crystal  space group  system  theory  result
baddeleyite-type NbON  P2₁/c  temperature: 300  Boltzmann equation in r²SCAN  average κL (r2SCAN, 300 K) 19.3 W/m·K; lattice contribution to the thermal conductivity along the least conducting axis at room temperature, calculated by solving the BTE with the r²SCAN functional 18.16 W/m·K; anisotropy factor κ_lat(max)/κ_lat(min) at room temperature from the BTE with the r2SCAN meta-GGA 1.10; average phonon broadening relative to mode frequency at room temperature from the BTE with the r2SCAN functional 1.03 %; relative coherence contribution to the lattice thermal conductivity at room temperature (BTE, r2SCAN) 2.02 %
CsCl-type TiRu  -  -  r2SCAN  modulus of elasticity in shear 118 GPa; tensile modulus 303 GPa
Ba₂SrIr₂O₉(010) surface  Cm  -  r2SCAN  ionization potential 5.25 eV
CdRh2Se4  Fd-3m  temperature: 300, grain: 50, mass of: Rh, mass: 192.2  Boltzmann equation in the hybrid HSE06, with Rh's mass set to 192.2  HSE06 Boltzmann-transport mean phonon thermal conductivity at room temperature with mass substitution on one element 14.95 W/m·K; lattice thermal conductivity along the most conductive direction at room temperature from the Boltzmann transport equation (HSE06, atomic mass of one element changed) 14.95 W/m·K; lowest directional κL at room temperature from the HSE06 phonon Boltzmann transport equation with one element's mass modified 14.95 W/m·K; κL,max/κL,min at room temperature (HSE06 phonon BTE, mass of one element altered) 1.00; average isotopically pure lattice thermal conductivity at room temperature (BTE, HSE06, atomic mass of one element changed) 15.27 W/m·K; mean frequency-normalised phonon broadening at room temperature from HSE06 Boltzmann transport with one element's atomic mass artificially changed 0.58 %
ordered In₀.₅Ga₀.₅P  Pna2₁  -  r2SCAN  ρ_calc 4.48 g/cc; ΔE vs. competing phases 17 meV/atom; E_coh per atom 3.44 eV atom⁻¹
ordered AgSe₀.₅S₀.₅  R3̄m  -  r²SCAN+rVV10  ρ_calc 7.15 g/cc; E_coh per atom 3.08 eV atom⁻¹; density of states at the Fermi energy 0.463 per eV per atom
Mg2NbO2F3  Pnma  -  r2SCAN  E_f -3.28 eV atom⁻¹
Mg₂RhSi₂  C2/m  -  r2SCAN  bulk modulus B 102 GPa
ZnAl₂TiN₄  Pc  -  r2SCAN  optical dielectric constant calculated with r2SCAN 5.59
SiSeS  Pmmn  -  HSE06  calculated min. direct gap 2.03 eV; bandgap calculated with spin–orbit coupling (SOC) 1.48 eV
LiIn₃AlGeSb₃  Pmn2₁  -  r2SCAN  net spin moment 0.00 μB per atom
chalcopyrite BeGeN₂  -  temperature: 300  Boltzmann equation in r²SCAN  average lattice thermal conductivity at room temperature from the Boltzmann transport equation with r2SCAN 78.98 W/m·K; smallest principal value of the lattice thermal conductivity tensor at room temperature calculated with the r²SCAN functional 74.0 W/m·K; anisotropy factor κ_lat(max)/κ_lat(min) at room temperature from the BTE with the r2SCAN meta-GGA 1.19; average phonon broadening relative to mode frequency at room temperature from the BTE with the r2SCAN functional 0.23 %; relative coherence contribution to the lattice thermal conductivity at room temperature (BTE, r2SCAN) 0.39 %